## ZrPtIn (F-43m)
r2SCAN meta-GGA results
theoretical band gap: 0.00 eV

## CuKO (Cmcm)
HSE06 hybrid DFT results
energy of formation: -1.00 eV/atom

## AgNaNi$_2$O$_8$V$_2$ (P2$_1$/m)
r2SCAN+rVV10 results
largest atomic moment: 1.62 μB
magnetisation: 0.00 T
lead of parallel spins over the best other order: -6 meV per magnetic atom

## As$_3$Ba$_4$F$_4$Mg$_4$Sb (P4mm)
HSE06 hybrid DFT results
theoretical band gap: 2.02 eV

## hexagonal iron germanide, elements: metals
r2SCAN meta-GGA results
remark: another defect is cheaper
energy of the cheapest swap of two unlike atoms: 2.88 eV

## Al5As3S3 (Pmc21)
r2SCAN+rVV10 results
volume: 22.7 Å³/atom

## Ca$_2$O$_5$SiSr(11-20) surface (R3m)
r2SCAN meta-GGA results
adsorption energy of whole CH4 in r2SCAN: -0.27 eV

## AlAs$_6$Ga$_3$In$_2$ (P1)
r2SCAN+rVV10 results
shear modulus: 40 GPa
Young's modulus: 100 GPa

## Ba$_5$F$_{12}$Tl$_2$ (R-3m)
r2SCAN+rVV10 results
volume: 20.6 Å³/atom

## LiPa2TaO8 (P-42m)
r2SCAN meta-GGA results
volume: 12.1 Å³/atom

## W2TaScC4 (No. 62)
r2SCAN meta-GGA results
shear modulus: 230 GPa
Young's modulus: 557 GPa

## RuTe$_2$Y$_3$ (C2/m)
r2SCAN meta-GGA results
volume: 27.8 Å³/atom